Ba6Au3In in P21/m was studied in r2SCAN meta-GGA, where its magnetic moment per atom equals 0.00 Bohr magnetons per atom.
clinobarylite (BaBe2Si2O7) was studied in r2SCAN meta-GGA, where its magnetic moment per atom equals 0.00 Bohr magnetons per atom.